Simulation summary

With transition-state theory on rev-vdW-DF2//r2SCAN+rVV10 (no better than guessing on published processes), we obtain for the initial uptake of methoxo(methyl)bis(methylcyclopentadienyl)hafnium after the inhibitor (dimethylamino)trimethylsilane (100 Pa; a full layer wherever it stays) on clean Cu(111) vs. amorphous HfO2 with 6.7 OH/nm² (gas-phase precursor at a pressure of 10 Pa) (remark: this method missed its lab check on sticking probabilities; first steps on ideal surfaces, not a film's selectivity; one patch of a glass that a learned potential made; the limits are for a further step that takes 1 s or no time; this approach missed its lab check on selectivity; uptake on Cu(111) may be too high; uptake on HfO2 is rough) a lower limit of log10 r_uptake(Cu(111)) − log10 r_uptake(HfO2) at 150 °C of 16.9, a lower limit of log10 r_uptake(Cu(111)) − log10 r_uptake(HfO2) at 250 °C of 13.8, an upper bound of log_10(r_Cu(111)/r_HfO2), r = uptake rate, at 150 °C of 25.1 and an upper bound of log_10(r_Cu(111)/r_HfO2), r = uptake rate, at 250 °C of 20.5.